splitting of surface-bound TiI₄ into surface-bound TiI₃ and one iodine adatom on the Si termination of C54-TiSi₂(111) precovered with CH₃ at an areal density of 8.8 nm⁻², surface cell area 1.36 nm²; rev-vdW-DF2 (remark: the surface itself rearranges; the layer rearranges into a higher form than its reference, and a lower one may exist; may include a further rebuilding of the surface); breaking Ti-I bond distance at the TS 3.69 Å; ν_imag of the transition state (magnitude, slab frozen) 9 cm⁻¹; net Bader charge of the adsorbate at the transition state -0.36 e; ZPE correction to the forward barrier -0.01 eV